Calculated properties

[AM05] ordered Ba0.25Ca0.75MgPH [No. 107] (remark: doubtful: it includes the strain energy of another functional's geometry): energy relative to the composition-weighted average of BaMgPH and CaMgPH in their P4/nmm forms = 12.77 meV per atom